Task: estimate the rev-vdW-DF2 result for a single Ni adatom on Si(111), with one H on each top Si atom (including any reaction with the surface) (remark: the same calculation in r2SCAN+rVV10 missed its lab check; an atom lies within the surface; it reacts with the surface, and a lower structure may well be missing; the program warned about an electronic state).
Answer: adatom binding energy Eb, free-atom reference (positive = bound) 4.00 eV

Task: estimate the r2SCAN+rVV10 result for one Ti atom adsorbed on F-covered TiN(111) (1 ML F at the positions of the next N plane) (including reactive configurations with the surface) (remark: this method missed its lab check; it reacts with the surface, and a lower structure may well be missing; an idealized termination).
Answer: adatom binding energy Eb, free-atom reference (positive = bound) 2.52 eV

Q: What does PBEsol give for a single Rh adatom on a free monolayer of MoS2, with one top S in 16 missing (adsorbed without reacting with the surface) (remark: the same calculation in r2SCAN+rVV10 missed its lab check)?
A: The adatom binding energy Eb, free-atom reference (positive = bound) is 5.44 eV.

Task: estimate the HSE06+D3(BJ)//r2SCAN+rVV10 result for a single In adatom on α-cristobalite SiO2(101) with 4.9 F per nm² (adsorbed without reacting with the surface) (remark: the same calculation in r2SCAN+rVV10 missed its lab check).
Answer: adatom binding energy Eb, free-atom reference (positive = bound) 0.41 eV